First-principles data

crystal	case	functional	remark	result
HNMe2 adsorbed on bare Ru(0001)	coverage 0.99 per nm², intact	r2SCAN+rVV10	-	shortest bond from adsorbate N to surface Ru 2.23 Å; largest Δr(C–N) upon adsorption 0.021 Å
SiH2(NMe2)2 adsorbed on bare RuAl(110)	1.00 intact molecules per nm²	vdW-DF2	at best metastable, as a reacted form is lower in r2SCAN+rVV10	shortest bond from adsorbate N to surface Ru 2.27 Å
benzotriazole adsorbed on bare RuO2(110)	0.85 intact molecules per nm²	rev-vdW-DF2	at best metastable, as a reacted form is lower in r2SCAN+rVV10	shortest bond from adsorbate N to surface Ru 2.13 Å
adsorbed CH3NH2 on the Ru/Si-terminated (110) surface of CsCl-type RuSi	-	rev-vdW-DF2	-	shortest N–Ru bond length between adsorbate and surface 2.24 Å; d_C–H of the adsorbed species 1.10 Å; d_C–N of the adsorbed species 1.48 Å; max. N-H bond length (adsorbate) 1.03 Å